DFT results

HSEsol predicts that the (11-20) surface of V2IrC (R3m) (8.5 Å film) has a computed band gap of 0.00 eV.